| Crystal | Symmetry | System | lab value | Theory | Remark | Result |
|---|---|---|---|---|---|---|
| trigonal AlNO4 | P3_121, no. 152 | under +1.5% shear between [0001] and [1-100] | - | GLLB-SC | doubtful | hole eff. mass (directional harmonic avg.) 6.123 m₀ |
| trigonal AlBN2 | P3m1, no. 156 | at 10 GPa | - | DFT (PBE) | - | hole eff. mass (directional harmonic avg.) 0.953 m₀ |
| Ruddlesden-Popper Sr2SnO4 | I4/mmm, no. 139 | (001)-plane biaxial strain: -2% | - | r2SCAN meta-GGA | - | hole eff. mass (directional harmonic avg.) 1.360 m₀; E(ε) − E(0) 9.959 meV per atom; direction-averaged in-plane stress σip (positive for tension) -5.320 GPa |
| orthorhombic Ga7P6As | Imm2, no. 44 | -1% [100] uniaxial strain | - | DFT (PBE) | - | hole eff. mass (directional harmonic avg.) 0.201 m₀; E(ε) − E(0) 0.945 meV per atom; uniaxial stress (tension positive) -1.316 GPa |
| tetragonal Y2Hf2O5Se2 | I4/mmm, no. 139 | at 4 GPa | - | r2SCAN meta-GGA | - | hole eff. mass (directional harmonic avg.) 0.556 m₀ |
| monoclinic GeSiN2O | P2_1, no. 4 | (100)-plane biaxial strain: +1.5% | - | DFT (PBE) | doubtful | hole eff. mass (directional harmonic avg.) 6.438 m₀ |
| monoclinic NaHZr2O5 | Cm, no. 8 | - | - | SCAN | - | hole eff. mass (directional harmonic avg.) 1.744 m₀ |
| monoclinic Ge3SiO8 | C2/m, no. 12 | - | - | r2SCAN meta-GGA | - | hole eff. mass (directional harmonic avg.) 1.291 m₀ |
| GdGaO3 | R-3c | - | - | DFT (PBE) | doubtful | hole eff. mass (directional harmonic avg.) 1.186 m₀ |
| La2Zr2O7 | Fd-3m | +4.5% uniaxial strain along [001] | - | RPBE | - | hole eff. mass (directional harmonic avg.) 0.821 m₀ |
| wurtzite CdTe | P6_3mc, no. 186 | ε_biax = -3% in the (0001) plane, all other strains zero | unstrained CdTe (F-43m): hole mass = 0.63 m_e | DFT (PBEsol) | - | hole eff. mass (directional harmonic avg.) 0.181 m₀; E(ε) − E(0) 19.73 meV per atom; direction-averaged in-plane stress σip (positive for tension) -3.278 GPa |
| cubic NaInGeF6 | F-43m, no. 216 | - | - | r2SCAN meta-GGA | - | hole eff. mass (directional harmonic avg.) 1.562 m₀ |
| NaMnO2 | P-1 | - | - | TPSS | doubtful | hole eff. mass (directional harmonic avg.) 2.578 m₀ |
| cubic cadmium zinc scandium oxide (CdZnSc4O8) | F-43m, no. 216 | - | - | DFT (PBEsol) | - | hole eff. mass (directional harmonic avg.) 0.910 m₀; Voigt–Reuss–Hill shear modulus 64.22 GPa; polycrystalline Young's modulus (Hill) 169.5 GPa; elastic constant C11 218.9 GPa; elastic constant C12 125.4 GPa |
| Pb2STe | Pmm2 | +3% biaxial strain in the (100) plane, other dimensions held | - | r2SCAN meta-GGA | - | hole eff. mass (directional harmonic avg.) 0.175 m₀; E(ε) − E(0) 14.10 meV per atom; direction-averaged in-plane stress σip (positive for tension) 2.199 GPa |
| Hf3Zr3N4O6 | Cm | - | - | TPSS | doubtful | hole eff. mass (directional harmonic avg.) 1.322 m₀ |
| tetragonal lithium thallium bromide (LiTlBr2) | P4/mmm, no. 123 | - | - | AM05 | doubtful | hole eff. mass (directional harmonic avg.) 3.784 m₀ |
| tetragonal hafnium tin oxide (Hf3SnO8) | P-4m2, no. 115 | at 12 GPa | - | DFT (PBE) | - | hole eff. mass (directional harmonic avg.) 1.473 m₀ |
| orthorhombic scandium cadmium indium oxide (ScCdInO4) | Imma, no. 74 | - | - | DFT-LDA | - | hole eff. mass (directional harmonic avg.) 2.181 m₀ |
| orthorhombic rubidium sulfide (Rb2S3) | Cmc2_1, no. 36 | - | - | DFT (PBEsol) | - | hole eff. mass (directional harmonic avg.) 2.589 m₀ |
| tetragonal rubidium silver oxide (RbAgO) | P4/nmm, no. 129 | - | - | DFT-LDA | doubtful | hole eff. mass (directional harmonic avg.) 2.567 m₀ |
| trigonal Hf2ZrS5Se | P3m1, no. 156 | - | - | r2SCAN+D3(BJ) | - | hole eff. mass (directional harmonic avg.) 0.334 m₀ |
| monoclinic zirconium titanium oxide (ZrTi3O8) | Cm, no. 8 | - | - | DFT (PBE) | - | hole eff. mass (directional harmonic avg.) 3.422 m₀ |
| triclinic Cd3Br4Cl2 | P-1, no. 2 | (100)-plane biaxial strain: -1.2% | - | rev-vdW-DF2 | doubtful | hole eff. mass (directional harmonic avg.) 1.156 m₀ |